Computed values

1. Zn(OCN)2 [C2/m]: rev-vdW-DF2 volume 12 Å³ per atom